Simulation summary

monoclinic HfTaTi2O8 (C2/m) / PBEsol+DMFT / theoretical electronic band gap 0.0 eV
Nb5Ni (Cmmm), -1% uniaxial strain along [001] / SOGGA / theoretical electronic band gap 0.0 eV
tetragonal MgCu2F12 (P-4m2) / r2SCAN+rVV10 / theoretical electronic band gap 0.5 eV
triclinic Pb4H6Cl10Si4 (P-1), uniaxial strain ε = -2.4% along [100] / HSE06+D3(BJ) / theoretical electronic band gap 3.0 eV
rhombohedral CdGa4As4Se (R3m) / HSE06 / theoretical electronic band gap 1.2 eV
orthorhombic Mo3CAs (Cmcm) / HSE06 / theoretical electronic band gap 0.0 eV
tetragonal IrRh2Pt12 (I4/m), at 20 gigapascals / r²SCAN / theoretical electronic band gap 0.0 eV
hcp Fe (P63/mmc), spins parallel / WC / theoretical electronic band gap 0.0 eV; vs experimental value: Fe (Im-3m): band gap 0 eV (a metal, no gap)